{"compound": "Y7Ga3N2", "space_group": "P2/m", "system": "Si substituting for Ga (12-fold site), 1 in 6", "method": "HSE06 hybrid DFT", "density of states N(E) averaged over approximately E_F ± 0.4 eV [states/eV per atom]": 0.343}
{"compound": "Zr4FeNi", "space_group": "I422", "system": "Li substituting for Ni, 1 in 4", "method": "r²SCAN+rVV10", "density of states N(E) averaged over approximately E_F ± 0.4 eV [states/eV per atom]": 1.097}
{"compound": "tetragonal VNb2TaC4", "space_group": "P4/mmm, #123", "method": "r2SCAN meta-GGA", "remark": "doubtful: the cells may differ in a second way, such as a distortion that only some of them made, so their differences needn't come from the stated change", "density of states N(E) averaged over approximately E_F ± 0.4 eV [states/eV per atom]": 0.450}
{"compound": "TaN", "space_group": "P63/mmc", "method": "HSE12s", "density of states N(E) averaged over approximately E_F ± 0.4 eV [states/eV per atom]": 0.123}
{"compound": "monoclinic Tl2WCl4Br2", "space_group": "C2/m, #12", "system": "point defect Cl(Br)^{0}, 36-atom cell", "method": "HSE06 hybrid DFT", "remark": "doubtful: the cells may be in different spin or electronic states, so their differences needn't come from the stated change", "density of states N(E) averaged over approximately E_F ± 0.4 eV [states/eV per atom]": 0.252}
{"compound": "Hf5Co2Pt", "space_group": "Fmmm", "system": "Pd substituting for Pt, 1 in 4", "method": "HSE06 hybrid DFT", "density of states N(E) averaged over approximately E_F ± 0.4 eV [states/eV per atom]": 0.714}
{"compound": "monoclinic Au5Cu4Ga2", "space_group": "C2/m, #12", "method": "optB88-vdW", "density of states N(E) averaged over approximately E_F ± 0.4 eV [states/eV per atom]": 0.281}
{"compound": "triclinic AgCu19", "space_group": "P-1, #2", "method": "BLYP", "density of states N(E) averaged over approximately E_F ± 0.4 eV [states/eV per atom]": 0.276}
{"compound": "Hf3Zr2WSi6C12", "space_group": "P31m", "method": "SCAN", "density of states N(E) averaged over approximately E_F ± 0.4 eV [states/eV per atom]": 0.239}
{"compound": "rhombohedral Ta5Mo2", "space_group": "R-3m, #166", "system": "point defect Zr(Ta) (next to 4 Mo and 10 Ta), 5% Zr", "method": "r2SCAN meta-GGA", "density of states N(E) averaged over approximately E_F ± 0.4 eV [states/eV per atom]": 0.912}
{"compound": "MnNi3Te2Se2", "space_group": "Cmm2", "method": "MS1", "density of states N(E) averaged over approximately E_F ± 0.4 eV [states/eV per atom]": 0.606}
{"compound": "cubic Y6Al2N", "space_group": "Fm-3m, #225", "system": "point defect V(Al)^{0}, 36-atom cell", "method": "r2SCAN meta-GGA", "density of states N(E) averaged over approximately E_F ± 0.4 eV [states/eV per atom]": 0.831}